According to LDA, Sr3Ti2O7 in the Ruddlesden-Popper structure with 4 substitutional Ca on the Sr sublattice per 2-formula-unit cell (lowest arrangement found, stress-free, space group Cmc21, the ideal Ruddlesden-Popper cell's axes a ≤ b) (remark: the same calculation in PBEsol on the r2SCAN+rVV10 structure missed its lab check) has an electronic dielectric constant along a of 5.52, a high-frequency dielectric constant along b of 5.52 and a high-frequency relative permittivity parallel to the c axis of 5.30.

According to HSE06 on r²SCAN geometries, a Zn atom (bonded to 4 O; 3.66 Å from the defect) at an O vacancy holding one H (charge +1; as H on metal; the missing O was bonded to 4 Zn; nearest metals Zn at 2.0 Å, Zn at 2.1 Å, Zn at 2.2 Å, Zn at 2.6 Å and Zn at 3.6 Å) in indium zinc oxide (amorphous, 1 In per 5 Zn) (remark: such values missed their lab check; a learned potential made the glass; includes a lasting rearrangement of the glass) has a ⁶⁷Zn NQCC (C_Q) of 24.3 MHz.

According to HSE, substitutional zinc on the gallium site (Zn_Ga) in β-gallium sesquioxide (C2/m, no. 12) (charge 0, spin 1/2, on the Ga site with 4 O at a mean 1.84 Å, about Cs symmetry, nucleus: Ga with 6 O at 1.94 to 2.09 Å, 3.71 Å from the atom with the most spin) (remark: the isotropic part lacks core polarization) has a smallest-magnitude principal value of the ⁶⁹Ga hyperfine tensor of -2.70 MHz, a gallium-69 hyperfine parameter along the principal axis of second-strongest coupling of -3.53 MHz and a largest-magnitude principal value of the ⁶⁹Ga hyperfine tensor of -3.82 MHz.

At the r²SCAN+rVV10 level, the reaction Al-N + H2O → Al-OH + H-N of one molecule with one Al-N bond in Al3O3N (amorphous) (reaction at Al having 2 Al–O and 2 Al–N bonds, cleaving a representative 1.89 Å bond to N that is 4-fold coordinated by Al at 95°, 105° and 127° to the cleaved bond) (remark: this method missed its lab check on reaction energies; a learned potential made the glass; other bonds change too; the search is unsure in glasses with a metal; the molecule falls apart with no barrier; the attacked bond doesn't fully break) shows a ΔEr with respect to the isolated gas molecule and the empty glass host (exothermic if < 0) of 0.45 eV.

According to r²SCAN, a Ga atom (bonded to 4 O at 1.81 to 1.88 Å) (the lower in coupling of 2 such) in amorphous In-Ga-Zn oxide (In:Ga:Zn = 4:1:1) (defect-free, quenched sample 2) (remark: such values missed their lab check; a learned potential made the glass) has a quadrupole interaction constant C_Q of the ⁷¹Ga nucleus of 14.1 MHz and an EFG asymmetry parameter η of 0.48.

At the DD-RSH-CAM level, Na on Si's site in 3C-SiC (F-43m) shows a zero-phonon energy for hole capture at a centre of charge -1 of 1.84 eV, a relaxation energy E_rel (hole capture, initial charge -1) of 0.35 eV, a mean phonon energy Eph for capture of a hole by the -1 charge state of 76 meV, a lower bound on the Huang–Rhys factor S for hole capture in charge state -1 of 4.6, a classical energy barrier for hole capture by multiphonon emission at charge -1 of 1.58 eV and a PL band maximum ħω_max for radiative capture of a VBM hole in charge state -1 of 1.49 eV.

At the GGA-PBEsol level, the band of the Al-O stretch of OH bonded to two Al (the lower in wavenumber of 2 such; 2 modes per cell) at the reacting site after the step O-H* + MoOCl4 → O-MoOCl3* + HCl on hydroxylated α-Al2O3(0001) with a bridging OH density of 15.3 nm⁻² (in-plane cell area of 1.4 nm²) (remark: the product may have lower forms) shows a mean length of the bonds involved in the stretch of 1.812 angstrom.

According to r²SCAN+rVV10 on r²SCAN geometries, a single Zn interstitial in amorphous SiOₓ, x = 1.75 (electron chemical potential at midgap) (remark: not checked against measurements; the glass is a bond-switching model; no lower charge was tried) has an equilibrium charge state of 0.00 e.

At the ωB97M-V//r²SCAN+rVV10 level, the reaction O-[C4H12NSi]* + Ta(NMe2)5 → O-Ta(NMe2)4* + [C4H12NSi]NMe2 (Ta(NMe2)5 = pentakis(dimethylamido)tantalum) at a full inhibitor layer of bis(dimethylamino)dimethylsilane (bound by SiMe2(NMe2)2 + H* → SiC4H12N* + C2H7N; 2.1 per nm²), less one molecule per cell, on a-SiO2 (4.1 OH/nm²) (A = 1.45 nm² per cell) (remark: not checked against measurements; from a constrained structure, not a true saddle; one patch of a glass that a learned potential made; the reference layer relaxed to a lower form; the slab has a lower form) shows a TS energy relative to separated reactants of 0.64 eV and an activation energy Ea referenced to the adsorbed state of 1.61 eV.

According to RPBE on r²SCAN+rVV10 geometries, single K atom on free-standing monolayer 1H-MoS2 with a single Mo vacancy (remark: not checked against measurements) has a penetration barrier through the sheet from the landing site of 2.90 eV.

At the r²SCAN+rVV10 level, the reaction AlMe2(OiPr) → AlMe(OiPr)* + Me* (AlMe2(OiPr) = isopropoxodimethylaluminium) on Cu2O(100) model of the Cu native oxide, with 5.6 bridging OH sites per nm² (A = 1.43 nm² per cell) (remark: this method missed its lab check on barriers) shows a TS energy relative to separated reactants of -0.82 eV.

At the r²SCAN on r²SCAN+rVV10 geometries level, a polar o-phase (Pca21) ZrO2 (100) film with 6 layers of metal ions and vacuum on both sides (polar axis: c, adsorbed H2O: 3 per face, cell area: 26 Å²) (remark: not checked against measurements; some molecules are loosely bound and turn easily; sensitive to the arrangement of H) shows an unsigned vacuum potential jump ΔV_vac between opposite faces of 0.04 eV.

According to r²SCAN ΔSCF, a Ga atom (with a share of the trapped electrons; neighbours O at 1.87, 1.87 and 1.98 Å; nearest metal Ga at 2.60 Å; 1.51 Å from the defect) at an O vacancy (charge 0; the missing O was bonded to 2 Ga and 1 Zn; nearest metals Ga at 1.5 Å, Ga at 1.7 Å, Zn at 2.2 Å, Ga at 3.2 Å and Ga at 3.3 Å) in gallium zinc oxide (amorphous, 2 Ga per 1 Zn) (remark: not checked against measurements; a learned potential made the glass) has a Ga 2p core-level shift (CLS) from the mean Ga binding energy in the pristine film of -0.36 eV.

According to rev-vdW-DF2, *AlHF → *AlH + *F on Al3Ti(110) (Al-terminated) (remark: this method puts whole depositions too far uphill) has a reaction energy at infinite separation of the adsorbed species of 0.43 eV.

According to transition-state theory on HSE06-D3(BJ)//r²SCAN+rVV10 with a CCSD(T) cluster correction, the etch step ClF(g) → Cl (on the site's own Si) + F (on the site's own Si), with the surface's Si-Si (the named bond) and Si-F parted (the first reaction of ClF near the Si-Si back bond of (*Si)3SiF) on Si(111) with a full layer of F, one on each top Si atom (surface area of 1.15 nm² per cell) (remark: r2SCAN+rVV10 missed its lab check on barriers; another bond may react more easily) has a log10 of the rate per vacant site in s⁻¹ for barrier crossing from the gas phase, 1 Torr and 25 °C of -11.6, a log10 of the rate per vacant site in s⁻¹ for barrier crossing from the gas phase, 1 Torr and 250 °C of -5.3 and a log10 of the rate per vacant site in s⁻¹ for barrier crossing from the gas phase, 1 Torr and 600 °C of -1.8.

At the LAK on r²SCAN geometries level, a Zn atom (with a share of the trapped electrons; neighbours O at 1.92, 1.96 and 2.01 Å; nearest metal In at 2.63 Å; 2.15 Å from the defect) at an O vacancy holding one H (charge -1; as H on metal; the missing O was bonded to 2 In and 1 Zn; nearest metals In at 1.9 Å, Zn at 2.2 Å, In at 2.2 Å, Ga at 3.3 Å and Ga at 3.6 Å) in a-InGaZnO4 (remark: such values missed their lab check; a learned potential made the glass; it may ionize in a larger cell; metals trap two of the electrons, and in HSE06 such forms are almost never as stable as charge +1; includes a lasting rearrangement of the glass) shows a ⁶⁷Zn NQCC (C_Q) of -16.2 MHz and an EFG asymmetry parameter η of 0.60.

According to ωB97M-V/C-PCM//B3LYP-D4, the splitting of SiH2(OH)-Si(SiH3)(GeH3)2 (a cluster standing in for SiGe) at its Si-Si bond by HF in water (3 additional explicit water molecules, 1 M etchant, associative mechanism) (remark: this method missed its lab check; in ωB97M-V/SMD it lies below a neighboring minimum, so is no barrier from that side) has a ΔG‡ for H transfer via TS3 measured from the separated reactants at 25 °C of 47.2 kJ mol⁻¹.

According to ωB97M-V//ωB97X-D3(BJ), the gas-phase ion-pair formation e⁻ + Mo(EtCp)(CO)2(NO) → Mo(EtCp)(CO)(NO)⁻ + CO⁺ + e⁻ (remark: not checked against measurements) has a thermochemical threshold at 0 K of 14.79 eV.

According to PBEsol on r²SCAN geometries, Cu substituting for Ti in amorphous TiN (avg. over sites) (remark: not checked against measurements; a learned potential made the glass) has a formation energy of the substitutional atom, bulk Cu and Ti references of 3.36 eV.

According to transition-state theory with Eckart tunneling on ωB97M-V//ωB97X-D3(BJ), the vapor-phase oxidative addition (OA) step RhCl3 + NH3 → RhH(NH2)Cl3 (remark: this method missed its lab check on rates; a ground state's spin is unsure; needs a change of spin, so may be far slower; may be far slower at low pressure; the pair may be trapped as a complex) has a log_10 P_rxn per collision (triplet PES, T = 100 °C, high-pressure limit) of -14.9, a log_10 P_rxn per collision (triplet PES, T = 200 °C, high-pressure limit) of -12.6, a log_10 P_rxn per collision (triplet PES, T = 300 °C, high-pressure limit) of -11.1 and a log_10 P_rxn per collision (triplet PES, T = 400 °C, high-pressure limit) of -9.9.

According to harmonic transition-state theory on rev-vdW-DF2, the decomposition of surface-bound CHCHCHCH(C)O to surface-bound CHCCHCH(C)O and hydrogen adatom on Mo(111) (remark: this method missed its lab check on barriers) has a decadic logarithm of the forward rate coefficient in s⁻¹ at 200 °C of 5.8, a decadic logarithm of the forward rate coefficient in s⁻¹ at 300 °C of 7.1, a decadic logarithm of the forward rate coefficient in s⁻¹ at 400 °C of 8.1 and a log10 of the site-normalized backward rate constant in s⁻¹ at unit coverages, 300 °C of 5.8.

At the transition-state theory on r²SCAN+rVV10 level, the etch step Br2(g) → Br (on 1 Al and 1 N) + Br (on 1 Al) (Br2 breaking its Br-Br bond) on pristine AlN(10-10) (simulation cell of 0.93 nm²) (remark: not checked against measurements; a lower path may exist) shows a log₁₀ of the surface reaction rate constant k (s⁻¹) from the adsorbed state at 25 °C of 11.0, a log₁₀ of the surface reaction rate constant k (s⁻¹) from the adsorbed state at 250 °C of 11.6 and a log₁₀ of the surface reaction rate constant k (s⁻¹) from the adsorbed state at 600 °C of 11.9.

At the r²SCAN level, substitutional W on the Al site at the Σ3 (111)[1-10] symmetric tilt grain boundary of CsCl-type IrAl (Al-site substitution at the loosest site, GB area per solute 0.62 nm²) (remark: not checked against measurements) shows a solute segregation energy, referenced to a substitutional site in bulk IrAl (negative values favour segregation) of -2.98 eV.

At the r²SCAN+rVV10 level, a (10-10)-cut slab of B4 (wurtzite, P63mc) GaN with 6 cationic layers and vacuum on both sides (no adsorbates) (remark: not checked against measurements; the k-mesh can miss a band edge) shows a χ (bulk CBM, two-surface average) of 3.77 eV.